{"formula": "intermetallic MgPdSn3", "sg": "C2/m", "xc": "r²SCAN", "imaginary part of the interband dielectric function at 3 eV": 14, "imaginary part of the interband dielectric function at 5 eV": 4.9}
{"formula": "manganese nickel germanide (MnNi2Ge3)", "sg": "Cmmm", "xc": "r²SCAN", "mean atoms-in-molecules (AIM) basin volume for Mn [Å^3]": 10.9, "mean atoms-in-molecules (AIM) basin volume for Ni [Å^3]": 11.7, "mean atoms-in-molecules (AIM) basin volume for Ge [Å^3]": 17.8}
{"formula": "TiNbC2", "sg": "P4/mmm", "xc": "r²SCAN", "remark": "metallic, and in good metals electrons carry most of the heat", "electronic thermal conductivity LσT at 300 K (Wiedemann–Franz) [W/mK]": 41, "K/G": 1.35, "vl [km s⁻¹]": 9.51, "transverse elastic wave velocity vt [km s⁻¹]": 5.80, "Debye sound velocity vD [km s⁻¹]": 6.41, "Debye temperature [K]": 865, "amorphous limit of the lattice thermal conductivity [W/mK]": 2.4}
{"formula": "cesium plutonium fluoride (CsPuF4)", "sg": "Pnma", "xc": "r²SCAN+U", "F 2p electron count per atom (filled states)": 5.6, "occupied F 2p band center relative to the valence band maximum [eV]": -5.22}
{"formula": "Rb3Np(PO4)2", "sg": "P-3m1", "xc": "r²SCAN+U", "P 3p electron count per atom (filled states)": 1.1, "occupied P 3p band center relative to the valence band maximum [eV]": -7.11, "O 2p electron count per atom (filled states)": 5.0, "occupied O 2p band center relative to the valence band maximum [eV]": -4.85}
{"formula": "K2Tl2PtO6", "sg": "C2/m", "xc": "r²SCAN", "C46 [GPa]": 3.6}
{"formula": "protactinium plutonium phosphide (PaPuP2)", "sg": "R-3m", "xc": "r²SCAN", "wavelength of the reflectance dip [nm]": 510, "reflectivity at the dip [%]": 32}
{"formula": "intermetallic La2Cu4Ga3Sn", "sg": "P-4m2", "xc": "r²SCAN", "plasma frequency [eV]": 4.57, "root-mean-square Fermi velocity [×10⁵ m/s]": 5.65, "figure of merit ρ0λ [×10⁻¹⁶ Ω m²]": 14.0, "smallest principal plasma frequency [eV]": 3.67, "largest intraband plasma frequency [eV]": 4.96, "resistivity–mean free path product along the best axis [×10⁻¹⁶ Ω m²]": 11.9}
{"formula": "intermetallic Ca2LaRh", "sg": "Cmcm", "xc": "r²SCAN", "bulk resistivity times mean free path along the axis where the product is largest [×10⁻¹⁶ Ω m²]": 54.6}
{"formula": "strontium nickel copper phosphide (Sr3Ni4Cu2P6)", "sg": "Immm", "xc": "r²SCAN", "mean atoms-in-molecules (AIM) basin volume for Sr [Å^3]": 17.4, "mean atoms-in-molecules (AIM) basin volume for Ni [Å^3]": 12.5, "mean atoms-in-molecules (AIM) basin volume for Cu [Å^3]": 12.2, "mean atoms-in-molecules (AIM) basin volume for P [Å^3]": 20.3}
{"formula": "intermetallic TiCoIr6", "sg": "P4/mmm", "xc": "r²SCAN", "atomic volume [A^3/atom]": 13.9}
{"formula": "strontium nickel rhodium antimonide (SrNiRhSb2)", "sg": "P4/nmm", "xc": "r²SCAN", "modulus of elasticity in shear [GPa]": 38.7, "tensile modulus [GPa]": 102, "Poisson ratio": 0.31, "volumetric mass density [g/cm³]": 7.72, "modulus of hydrostatic compression [GPa]": 91.1, "universal anisotropy index A^U": 0.08}
{"formula": "beryllium phosphide (BeP2)", "sg": "C2/c", "xc": "r²SCAN", "modulus of elasticity in shear [GPa]": 77.6, "tensile modulus [GPa]": 183, "Poisson ratio": 0.18, "volumetric mass density [g/cm³]": 2.49, "modulus of hydrostatic compression [GPa]": 94.7, "universal anisotropy index A^U": 0.21, "expt.": "BeP2 (phase not stated): density 2.49 g/cm³"}
{"formula": "intermetallic Y2Ru3Pd", "sg": "R-3m", "xc": "r²SCAN", "lightness (L*)": 86, "a*": -3, "b*": 6, "C* value in CIELAB color space": 7}
{"formula": "La2MgZn6", "sg": "P-3m1", "xc": "r²SCAN", "La 5d electron count per atom (filled states)": 3.0, "normalized first moment of the occupied La 5d projected density of states about EF [eV]": -1.80, "La 4f electron count per atom (filled states)": 0.2, "normalized first moment of the occupied La 4f projected density of states about EF [eV]": -1.13, "Zn 3d electron count per atom (filled states)": 10, "normalized first moment of the occupied Zn 3d projected density of states about EF [eV]": -7.34}
{"formula": "Na3BO3", "sg": "P21/c", "xc": "HSE06", "calculated smallest valence-to-conduction band separation at the same k-point [eV]": 4.93, "calculated electronic band gap Eg with SOC included [eV]": 4.83}
{"formula": "RbBi2(SeO3)F5", "sg": "P21/c", "xc": "r²SCAN", "Rb-site Vzz [×10²¹ V/m²]": -2.84, "(Vxx − Vyy)/Vzz at the Rb site": 0.48, "magnitude of CQ(Rb) [MHz]": 9.18, "highest Rb NQR frequency [MHz]": 4.76, "Se-site Vzz [×10²¹ V/m²]": -36.1, "(Vxx − Vyy)/Vzz at the Se site": 0.07}
{"formula": "ZnAl3", "sg": "Pm-3m", "xc": "r²SCAN", "imaginary part of the interband dielectric function at 3 eV": 8.3, "imaginary part of the interband dielectric function at 5 eV": 1.3}
{"formula": "yttrium manganese silicide (YMn2Si2)", "sg": "I4/mmm", "xc": "r²SCAN", "bulk resistivity times mean free path along the axis where the product is largest [×10⁻¹⁶ Ω m²]": 19.9}
{"formula": "KFe2(PO4)2", "sg": "P21/c", "xc": "r²SCAN+U", "heat of formation [eV/atom]": -2.29}
{"formula": "strontium uranium sulfide (Sr3US6)", "sg": "R-3c", "xc": "r²SCAN+rVV10", "calculated lowest direct bandgap including spin-orbit interaction [eV]": 0.88}
{"formula": "C18H12AuS12", "sg": "P-1", "xc": "r²SCAN+rVV10", "shortest C–H distance [Å]": 1.09, "nearest-neighbour C–C distance [Å]": 1.34, "shortest C–S distance [Å]": 1.73, "shortest Au–S distance [Å]": 2.36}
{"formula": "BiMgIO6", "sg": "P312", "xc": "r²SCAN + SOC", "spin splitting of the valence band [meV]": 5, "conduction-band spin splitting Δc [meV]": 670}
{"formula": "mercury zirconium bromide (HgZr2Br4)", "sg": "C2/m", "xc": "r²SCAN+rVV10", "calculated Eg [eV]": 0.59}
{"formula": "strontium iron oxide (Sr12Fe8O27)", "sg": "P-1", "xc": "r²SCAN+U", "Sr 4d projected DOS at the Fermi level (states/eV per Sr atom)": 0.004, "Fe 3d projected DOS at the Fermi level (states/eV per Fe atom)": 0.10, "O 2p projected DOS at the Fermi level (states/eV per O atom)": 0.099}
{"formula": "aluminum titanium oxide (AlTi2O4)", "sg": "I-4", "xc": "r²SCAN+U", "remark": "elastically unstable", "C11 [GPa]": 322, "C12 [GPa]": 146, "C13 [GPa]": 140, "C33 [GPa]": 292, "C44 [GPa]": 23.0, "C66 [GPa]": 95.0}
{"formula": "α-CoV2O6", "sg": "C2/m", "xc": "r²SCAN+U", "mean atoms-in-molecules (AIM) basin volume for Co [Å^3]": 9.4, "mean atoms-in-molecules (AIM) basin volume for V [Å^3]": 6.7, "mean atoms-in-molecules (AIM) basin volume for O [Å^3]": 12.9}
{"formula": "NaYb(CO3)2", "sg": "Pmc21", "xc": "r²SCAN", "heat of formation [eV/atom]": -2.13}
{"formula": "zinc beryllium sulfide (ZnBeS2)", "sg": "R3m", "xc": "r²SCAN shifted to the HSE06 gap", "n(E ⊥ c) at 589 nm": 2.31, "real part of the refractive index for E ∥ c at 589 nm": 2.35}
{"formula": "manganese hafnium chloride (MnHfCl6)", "sg": "R-3", "xc": "r²SCAN + SOC", "MAE per unit volume [MJ/m³]": -0.071, "MCA energy [meV per magnetic atom]": -0.084}
{"formula": "intermetallic MgNbIr2", "sg": "P4/mmm", "xc": "r²SCAN", "total DOS at the Fermi energy calculated with SOC [per eV per atom]": 0.67, "cohesion energy calculated with SO coupling [eV/atom]": 5.74}
{"formula": "cubic Laves phase NdPt2", "xc": "r²SCAN", "small-sphere absorption in water over the 400–700 nm range [μm²/μm³]": 12, "small-sphere absorption in water over the 700–1350 nm range [μm²/μm³]": 4.3}